DFT results

formula & symmetry & functional & result \\
\hline
C14H8N2 & C2/c & r²SCAN+rVV10 & nearest neighbours (C–H) 1.08 Å; nearest neighbours (C–N) 1.16 Å; nearest neighbours (C–C) 1.38 Å \\
K2Cu(SO4)2·6H2O & P21/c & r2SCAN & nearest neighbours (H–O) 0.98 Å; nearest neighbours (S–O) 1.47 Å; nearest neighbours (Cu–O) 1.93 Å; nearest neighbours (K–O) 2.78 Å \\
Fe2Ni5Si & Pbam & r2SCAN & nearest neighbours (Ni–Si) 2.39 Å; nearest neighbours (Fe–Ni) 2.45 Å \\
In2SnI2Cl2 & No. 71 & r²SCAN+rVV10 & nearest neighbours (Sn–Cl) 2.84 Å; nearest neighbours (Sn–I) 3.13 Å; nearest neighbours (In–I) 3.27 Å \\
SiBr2F10 & P21/c & r²SCAN+rVV10 & nearest neighbours (Si–F) 1.64 Å; nearest neighbours (Br–F) 1.75 Å \\
Cs2AgHgBr5 & Cmc21 & r²SCAN+rVV10 & nearest neighbours (Ag–Br) 2.59 Å; nearest neighbours (Hg–Br) 2.64 Å; nearest neighbours (Cs–Br) 3.50 Å \\
Nb6PtAg & No. 200 & r2SCAN & nearest neighbours (Nb–Nb) 2.55 Å; nearest neighbours (Nb–Pt) 2.89 Å; nearest neighbours (Nb–Ag) 2.92 Å \\
Ag5Bi2O6 & P-31m & r2SCAN & nearest neighbours (Ag–O) 2.09 Å; nearest neighbours (Bi–O) 2.30 Å \\
Y3Mg3ZnGa2 & No. 189 & r2SCAN & nearest neighbours (Mg–Ga) 2.82 Å; nearest neighbours (Mg–Zn) 2.82 Å; nearest neighbours (Y–Ga) 3.09 Å \\
Y2AgAl3 & Cm & r2SCAN & nearest neighbours (Ag–Al) 2.62 Å; nearest neighbours (Al–Al) 2.64 Å; nearest neighbours (Y–Ag) 3.11 Å; nearest neighbours (Y–Al) 3.11 Å \\
Tl2Co3AcF12 & R-3 & r²SCAN+U & nearest neighbours (Co–F) 1.96 Å; nearest neighbours (Tl–F) 2.57 Å; nearest neighbours (Ac–F) 2.59 Å \\
Fr2NaAlAs2 & No. 72 & r²SCAN+rVV10 & nearest neighbours (Al–As) 2.54 Å; nearest neighbours (Na–As) 2.97 Å; nearest neighbours (Fr–As) 3.62 Å \\